{"compound": "double perovskite Ba2InNbO6", "method": "DFT-r2SCAN", "CB to CB+1 separation ΔE at the CBM k-point [eV]": 0.63, "minimum energy spacing between the highest and second-highest valence bands near the band edge [eV]": 0.00, "lowest hole effective mass in any crystal direction [mₑ]": 2.14, "effective hole mass mh* along the direction of largest mass [mₑ]": 2.14, "splitting between the spin-up and spin-down valence band maxima [eV]": 0.00, "energy separation between the highest and second-highest valence bands at the VBM k-point [eV]": 0.00}
{"compound": "wurtzite-kesterite Cu2ZnSiS4", "method": "DFT-r2SCAN", "CB to CB+1 separation ΔE at the CBM k-point [eV]": 0.52, "minimum energy spacing between the highest and second-highest valence bands near the band edge [eV]": 0.01, "lowest hole effective mass in any crystal direction [mₑ]": 1.12, "effective hole mass mh* along the direction of largest mass [mₑ]": 2.07, "splitting between the spin-up and spin-down valence band maxima [eV]": 0.00, "energy separation between the highest and second-highest valence bands at the VBM k-point [eV]": 0.04}
{"compound": "LaAsO3", "space_group": "P21/c, monoclinic", "method": "r2SCAN+rVV10", "CB to CB+1 separation ΔE at the CBM k-point [eV]": 0.19, "minimum energy spacing between the highest and second-highest valence bands near the band edge [eV]": 0.00, "lowest hole effective mass in any crystal direction [mₑ]": 1.36, "effective hole mass mh* along the direction of largest mass [mₑ]": 7.91, "splitting between the spin-up and spin-down valence band maxima [eV]": 0.00, "energy separation between the highest and second-highest valence bands at the VBM k-point [eV]": 0.01}
{"compound": "monoclinic Sr2SiO4", "method": "r2SCAN+rVV10", "CB to CB+1 separation ΔE at the CBM k-point [eV]": 0.95, "minimum energy spacing between the highest and second-highest valence bands near the band edge [eV]": 0.00, "lowest hole effective mass in any crystal direction [mₑ]": 2.95, "effective hole mass mh* along the direction of largest mass [mₑ]": 13.94, "splitting between the spin-up and spin-down valence band maxima [eV]": 0.00, "energy separation between the highest and second-highest valence bands at the VBM k-point [eV]": 0.08}
{"compound": "barium scandium sulfide BaSc2S4", "space_group": "Pnma, orthorhombic", "method": "DFT-r2SCAN", "CB to CB+1 separation ΔE at the CBM k-point [eV]": 0.53, "minimum energy spacing between the highest and second-highest valence bands near the band edge [eV]": 0.02, "lowest hole effective mass in any crystal direction [mₑ]": 0.43, "effective hole mass mh* along the direction of largest mass [mₑ]": 1.98, "splitting between the spin-up and spin-down valence band maxima [eV]": 0.00, "energy separation between the highest and second-highest valence bands at the VBM k-point [eV]": 0.10}
{"compound": "NaAlP2S6", "space_group": "Fdd2, orthorhombic", "method": "DFT-r2SCAN", "CB to CB+1 separation ΔE at the CBM k-point [eV]": 0.91, "minimum energy spacing between the highest and second-highest valence bands near the band edge [eV]": 0.00, "lowest hole effective mass in any crystal direction [mₑ]": 2.31, "effective hole mass mh* along the direction of largest mass [mₑ]": 6.11, "splitting between the spin-up and spin-down valence band maxima [eV]": 0.00, "energy separation between the highest and second-highest valence bands at the VBM k-point [eV]": 0.21}
{"compound": "CdAs2O6", "space_group": "P-31m, trigonal", "method": "r2SCAN+rVV10", "CB to CB+1 separation ΔE at the CBM k-point [eV]": 2.94, "minimum energy spacing between the highest and second-highest valence bands near the band edge [eV]": 0.00, "lowest hole effective mass in any crystal direction [mₑ]": 1.50, "effective hole mass mh* along the direction of largest mass [mₑ]": 1.79, "splitting between the spin-up and spin-down valence band maxima [eV]": 0.00, "energy separation between the highest and second-highest valence bands at the VBM k-point [eV]": 0.19}
{"compound": "CdGaSbSe", "space_group": "R3m, rhombohedral", "method": "r2SCAN+rVV10", "CB to CB+1 separation ΔE at the CBM k-point [eV]": 0.69, "minimum energy spacing between the highest and second-highest valence bands near the band edge [eV]": 0.00, "lowest hole effective mass in any crystal direction [mₑ]": 0.24, "effective hole mass mh* along the direction of largest mass [mₑ]": 1.67, "splitting between the spin-up and spin-down valence band maxima [eV]": 0.00, "energy separation between the highest and second-highest valence bands at the VBM k-point [eV]": 0.00}
{"compound": "gamma-In2Se3", "space_group": "P61, hexagonal", "method": "r2SCAN+rVV10", "CB to CB+1 separation ΔE at the CBM k-point [eV]": 0.62, "minimum energy spacing between the highest and second-highest valence bands near the band edge [eV]": 0.00, "lowest hole effective mass in any crystal direction [mₑ]": 1.72, "effective hole mass mh* along the direction of largest mass [mₑ]": 2.56, "splitting between the spin-up and spin-down valence band maxima [eV]": 0.00, "energy separation between the highest and second-highest valence bands at the VBM k-point [eV]": 0.14}
{"compound": "zinc hafnium nitride ZnHfN2", "space_group": "P3m1, trigonal", "method": "r2SCAN+rVV10", "CB to CB+1 separation ΔE at the CBM k-point [eV]": 2.12, "minimum energy spacing between the highest and second-highest valence bands near the band edge [eV]": 0.00, "lowest hole effective mass in any crystal direction [mₑ]": 0.44, "effective hole mass mh* along the direction of largest mass [mₑ]": 1.59, "splitting between the spin-up and spin-down valence band maxima [eV]": 0.00, "energy separation between the highest and second-highest valence bands at the VBM k-point [eV]": 0.00}
{"compound": "YZnAsO", "space_group": "P4/nmm, tetragonal", "method": "r2SCAN+rVV10", "CB to CB+1 separation ΔE at the CBM k-point [eV]": 0.02, "minimum energy spacing between the highest and second-highest valence bands near the band edge [eV]": 0.00, "lowest hole effective mass in any crystal direction [mₑ]": 0.29, "effective hole mass mh* along the direction of largest mass [mₑ]": 1.74, "splitting between the spin-up and spin-down valence band maxima [eV]": 0.00, "energy separation between the highest and second-highest valence bands at the VBM k-point [eV]": 0.62}
{"compound": "CuAl5Se8", "space_group": "F-43m", "method": "DFT-r2SCAN", "CB to CB+1 separation ΔE at the CBM k-point [eV]": 0.22, "minimum energy spacing between the highest and second-highest valence bands near the band edge [eV]": 0.00, "lowest hole effective mass in any crystal direction [mₑ]": 1.13, "effective hole mass mh* along the direction of largest mass [mₑ]": 1.13, "splitting between the spin-up and spin-down valence band maxima [eV]": 0.00, "energy separation between the highest and second-highest valence bands at the VBM k-point [eV]": 0.31}
{"compound": "CaPbAl4O8", "space_group": "Imm2", "method": "r2SCAN+rVV10", "CB to CB+1 separation ΔE at the CBM k-point [eV]": 1.57, "minimum energy spacing between the highest and second-highest valence bands near the band edge [eV]": 0.03, "lowest hole effective mass in any crystal direction [mₑ]": 3.60, "effective hole mass mh* along the direction of largest mass [mₑ]": 5.12, "splitting between the spin-up and spin-down valence band maxima [eV]": 0.00, "energy separation between the highest and second-highest valence bands at the VBM k-point [eV]": 0.16}
{"compound": "cesium aluminum oxide CsAlO2", "space_group": "Fd-3m, cubic", "method": "r2SCAN+rVV10", "CB to CB+1 separation ΔE at the CBM k-point [eV]": 1.16, "minimum energy spacing between the highest and second-highest valence bands near the band edge [eV]": 0.00, "lowest hole effective mass in any crystal direction [mₑ]": 1.95, "effective hole mass mh* along the direction of largest mass [mₑ]": 1.95, "splitting between the spin-up and spin-down valence band maxima [eV]": 0.00, "energy separation between the highest and second-highest valence bands at the VBM k-point [eV]": 0.79}
{"compound": "Hf2(CN2)N2", "space_group": "P-3m1, trigonal", "method": "DFT-r2SCAN", "CB to CB+1 separation ΔE at the CBM k-point [eV]": 1.35, "minimum energy spacing between the highest and second-highest valence bands near the band edge [eV]": 0.63, "lowest hole effective mass in any crystal direction [mₑ]": 0.66, "effective hole mass mh* along the direction of largest mass [mₑ]": 3.16, "splitting between the spin-up and spin-down valence band maxima [eV]": 0.00, "energy separation between the highest and second-highest valence bands at the VBM k-point [eV]": 0.80}
{"compound": "lithium aluminum molybdenum oxide LiAlMo2O8", "space_group": "P-1, triclinic", "method": "r2SCAN+rVV10", "CB to CB+1 separation ΔE at the CBM k-point [eV]": 0.27, "minimum energy spacing between the highest and second-highest valence bands near the band edge [eV]": 0.00, "lowest hole effective mass in any crystal direction [mₑ]": 5.59, "effective hole mass mh* along the direction of largest mass [mₑ]": 16.57, "splitting between the spin-up and spin-down valence band maxima [eV]": 0.00, "energy separation between the highest and second-highest valence bands at the VBM k-point [eV]": 0.12}